First-principles data

According to r2SCAN+rVV10, a Ga atom (in C2H5Ga; bonded to C, and to 3 Pd of the surface) of reacted GaEt3 (split into C2H5Ga (on Pd) and 2 × C2H5 (on Pd)) on clean Pd(111) (areal coverage of 0.95 per square nanometer) (remark: other products may be lower) has a Ga–C bond length of 1.97 angstrom, a smallest r(Ga–Pd) to a substrate atom of 2.39 angstrom, a d_max(Ga–Pd_surf) of 2.45 angstrom and a vertical distance above the highest heavy atom of the adsorbate-free surface of 1.8 angstrom.